the gas-phase reaction Y(NMe2)3 → YH(NMe2)2 + MeN=CH2; transition-state theory on ωB97M-V//PBE0-D3(BJ) (remark: not checked against measurements; the saddle lies below the separated products); log10 of the high-pressure-limit rate constant in s⁻¹ at 200 °C -1.0; log10 of the high-pressure-limit rate constant in s⁻¹ at 300 °C 2.5
gas-phase reaction In(OiPr) → InH + Me2CO; transition-state theory on ωB97M-V (remark: not checked against measurements; the saddle lies below the separated products); log10 of the high-pressure-limit rate constant in s⁻¹ at 200 °C -0.3; log10 of the high-pressure-limit rate constant in s⁻¹ at 300 °C 2.1